DFT results

r²SCAN on r²SCAN+rVV10 geometries run on hydroxylated monoclinic HfO2(-111), with 2.3 terminal OH and 2.3 bridging OH per nm², surface Hf atom (bonded to 6 O, and to Cl of the adsorbate; 2.0 Å below the adsorbate-free surface's top heavy atom; one of 3 alike) beside the adsorbed product of the step O-H* + WCl5 → O-WCl4* + HCl, coverage 0.76 per nm² (remark: the product may have lower forms) finished: Q_Bader of Hf (ground state) = 2.61 e, q_Bader(Hf) with the core hole (hole charge included) = 2.69 e, ground-state spin moment on the hafnium atom = 0.01 Bohr magnetons, m_spin at the Hf site (core hole present) = 0.15 Bohr magnetons